Calculations on the (010) SnGe<sub>5</sub> surface (P2<sub>1</sub>/m) (4.1 Å slab, dangling bonds saturated with H) with SevenNet-0 (machine-learned potential) yield a surface energy referenced to the bulk and molecular H<sub>2</sub> of 0.074 J/m².
Calculations on the (001) surface of Ge4Si (I41/amd) (14.0 Å film, hydrogen-capped) with MACE-MPA-0 (machine-learned potential) yield a surface energy referenced to the bulk and molecular H<sub>2</sub> of 0.559 J/m².
With HSE06 hybrid DFT, we obtain for the (010) surface of SnGe3 (Imm2) (13.7 Å film, hydrogen-capped) (remark: doubtful: it includes the strain energy of another functional's geometry) a surface energy referenced to the bulk and molecular H<sub>2</sub> of 0.263 J/m².
With PBEsol+D3(BJ), we obtain for the (100) SnGe<sub>4</sub>C surface (I-4m2) (3.8 Å slab, dangling bonds saturated with H) (remark: doubtful: it includes the strain energy of another functional's geometry) a surface energy referenced to the bulk and molecular H<sub>2</sub> of 0.187 J/m².
Calculations on the (10-10) surface of Sn2GeSi (P-3m1) (3.7 Å film, hydrogen-capped) with HSE06 hybrid DFT (remark: doubtful: it includes the strain energy of another functional's geometry) yield a surface energy referenced to the bulk and molecular H<sub>2</sub> of 0.175 J/m².
Calculations on the (001) ordered Ge<sub>0.25</sub>Si<sub>0.75</sub> surface (Pmmn) (21.9 Å slab, dangling bonds saturated with H) with r2SCAN meta-GGA (remark: doubtful: the cell's symmetry or starting geometry may have kept it from a lower structure) yield a surface energy referenced to the bulk and molecular H<sub>2</sub> of 0.624 J/m².
With GGA-PBEsol, we obtain for the (010) GeSi<sub>5</sub> surface (Pmn2<sub>1</sub>) (11.6 Å slab, dangling bonds saturated with H) a surface energy referenced to the bulk and molecular H<sub>2</sub> of 0.248 J/m².
With rev-vdW-DF2, we obtain for the (10-10) Ge<sub>5</sub>Si surface (P-62m) (11.9 Å slab, dangling bonds saturated with H) (remark: doubtful: it includes the strain energy of another functional's geometry) a surface energy referenced to the bulk and molecular H<sub>2</sub> of 0.517 J/m².